DFT results

1. trigonal CsKSn₂Bi₂ [P3m1, trigonal]: r2SCAN+rVV10 magnitude of e²qQ/h at the K site 0.725 MHz, frequency of the uppermost K NQR line 0.362 MHz
2. Sc2BiSb [P63/mmc]: HSE06 calculated energy gap including spin-orbit interaction 0.00 eV
3. tetragonal Ta₃Nb₄In [P4/mmm, tetragonal]: r²SCAN bare Drude plasma energy 4.82 eV, minimum unscreened plasma energy over polarizations 4.70 eV, ħω of the lowest plasmon 20.40 eV, plasmonic figure of merit −ε′/ε″ at 633 nm 0.23, absorptance averaged over the solar spectrum in the opaque limit 37 %, T_lum (film thickness 10 nm) 23 %
4. triclinic C₉H₁₂BIO₅ [P1̄, triclinic]: HSE06 calculated smallest direct gap 4.35 eV, calculated energy gap including spin-orbit interaction 4.30 eV, calculated direct band gap with SOC 4.31 eV
5. tetragonal Cs₄TlSbCl₁₂ [I4₁/amd, tetragonal]: r2SCAN+rVV10 in-plane (ab) hole effective mass 8.8 m_e, hole effective mass along [001] 5.2 m_e
6. monoclinic Tl₄VCl₇ [C2/m, monoclinic]: r2SCAN+U+rVV10 atomic volume 28.5 Å3/atom
7. CaGe2 [P-3m1]: r²SCAN intraband plasma frequency 1.53 eV, Fermi velocity v_F (rms) 4.03 ×10⁵ m/s, electrical resistivity times electron MFP 97.0 ×10⁻¹⁶ Ω m², lowest plasma frequency ω_p 1.50 eV, largest principal plasma frequency 1.57 eV, ρ_0λ along the best axis 94.8 ×10⁻¹⁶ Ω m²
8. Ca2Pd5Zn2Sb [P4/mbm]: r²SCAN Pd 4d PDOS per atom integrated over occupied states 9.6, mean energy of the filled palladium 4d states measured from the Fermi level -3.27 eV, Zn 3d PDOS per atom integrated over occupied states 10, mean energy of the filled zinc 3d states measured from the Fermi level -7.76 eV, Sb 5s PDOS per atom integrated over occupied states 1.7, mean energy of the filled antimony 5s states measured from the Fermi level -9.79 eV
9. tetragonal Fr₅CuO₂Se [P4/mmm, tetragonal]: r2SCAN+rVV10 energy above the convex hull 12 meV atom⁻¹, ρ_calc 6.34 g/cc, E_form (SOC) -1.152 eV per atom
10. rhombohedral Sc₂ZrC₂ [R3̄m, rhombohedral]: r²SCAN (remark: elastically unstable) ρ_calc 4.19 g/cc
11. trigonal RbNaMnCl₆ [P312, trigonal]: r2SCAN+U+rVV10 shifted to the HSE06 gap refractive index perpendicular to the c axis at 589 nm 1.97, refractive index along the c axis at 589 nm 1.95
12. monoclinic Mg₅In₅Ga₂ [C2/m, monoclinic]: r²SCAN In 5s PDOS per atom integrated over occupied states 1.4, mean energy of the filled indium 5s states measured from the Fermi level -5.26 eV, In 5p PDOS per atom integrated over occupied states 2.5, mean energy of the filled indium 5p states measured from the Fermi level -3.26 eV, Ga 4s PDOS per atom integrated over occupied states 1.5, mean energy of the filled gallium 4s states measured from the Fermi level -5.48 eV
13. monoclinic Na₄BeF₆ [Cc, monoclinic]: r2SCAN shifted to the HSE06 gap photon energy hν at the 1 per micron onset of direct absorption 8.18 eV, calculated absorption threshold measured from the band-gap energy 0.09 eV, photon energy hν at the 10 per micron onset of direct absorption 9.26 eV, α_dir(589 nm) 0.00 per μm, ideal PCE at 0.5 μm absorber thickness (direct transitions only) 0.0 %
14. orthorhombic Fe₂Rh₃Ir₃ [Pmmm, orthorhombic]: r²SCAN B_0 275 GPa
15. Ca2MgNiGa6 [P-3m1]: r²SCAN B_0 63 GPa
16. monoclinic TaNiS₃ [P2₁/m, monoclinic]: r2SCAN+rVV10 DOS(E_F) 0.43 per eV per atom
17. SrBiCoRuO6 [Pc]: r2SCAN+U formation energy per atom -1.75 eV per atom
18. orthorhombic sulfur: r2SCAN+rVV10 shifted to the HSE06 gap long-wavelength refractive index 2.27, high-frequency dielectric constant ε_∞ 5.17, refractive index n (λ = 589 nm) 2.39, Δn(λ → ∞) 0.296, birefringence at a wavelength of 589 nm 0.350, Abbe number 14 [expt.: refractive index 2.038 (native sulphur), size of the birefringence 0.282 (orthorhombic, mean value)]
19. YHf [P-6m2]: r²SCAN d_NN(Y–Hf) 3.32 angstrom
20. C14H15N3O5S2 [P1]: r2SCAN+rVV10 effective hole mass along a direction 6 degrees from the crystallographic b axis 14 m_e, effective hole mass along a direction tilted 7° from the normal to the b–c plane 25 m_e
21. orthorhombic Ca₆Au₅Ge [Cmmm, orthorhombic]: r²SCAN reflectivity (450 nm) 43 %, reflectivity (550 nm) 61 %, reflectivity (633 nm) 72 %, reflectivity (650 nm) 74 %
22. orthorhombic LaCuIn₄ [Cmcm, orthorhombic]: r²SCAN product of resistivity and electron mean free path along the least favourable axis 27.1 ×10⁻¹⁶ Ω m²
23. cubic LiCu₃TiS₄ [P4̄3m, cubic]: r²SCAN electric field gradient V_zz at S -4.00 ×10²¹ V/m², η of the EFG at S 0.00, magnitude of e²qQ/h at the S site 6.72 MHz, frequency of the uppermost S NQR line 3.36 MHz
24. rhombohedral NaTiGe(PO₄)₃ [R3̄, rhombohedral]: r²SCAN formation energy per atom -2.49 eV per atom